Simulation summary

According to r²SCAN+U, Al4Ti3B4O18 in P21/c (no spin) has a formation energy per atom of -3.08 eV atom⁻¹.